{"compound": "amorphous Ga-Zn-O with Ga:Zn = 1:1", "system": "O atom (neighbours Ga at 1.85 Å (which has 4 O), Ga at 1.86 Å (3 O), Zn at 1.91 Å (4 O); 2.82 Å from the defect) at an O vacancy holding one H (charge 0; as H on metal; the missing O was bonded to 1 Ga and 2 Zn; nearest metals Ga at 1.7 Å, Zn at 2.0 Å, Zn at 2.1 Å, Ga at 2.9 Å and Zn at 3.3 Å)", "method": "LAK on r2SCAN geometries", "remark": "not checked against measurements; a learned potential made the glass; it may ionize in a larger cell; this form is never the stable one in HSE06", "isotropic component of the ¹⁷O hyperfine tensor [MHz]": -90.0, "principal ¹⁷O hyperfine coupling constant of smallest magnitude [MHz]": -84.0, "principal value of A(¹⁷O) with the second-largest magnitude [MHz]": -84.0, "largest-magnitude principal component of the oxygen-17 hyperfine interaction [MHz]": -102}